formula  symmetry  case  theory  net magnetic moment μ [Bohr magnetons per atom]
hexagonal HfMnSi  P63/mmc  lattice fixed to that of BeHfSi  DFT (PBEsol)  0.00